Calculated properties

AgCu$_2$AlO$_4$ in I$\bar{4}$2m, No. 121 was studied in DFT-HSE06, where its net spin moment equals 0.2 Bohr magnetons per atom.

La$_2$CoNiO$_6$ in R$\bar{3}$, No. 148 was studied in v2-sregTM, where its net spin moment equals 0.3 Bohr magnetons per atom.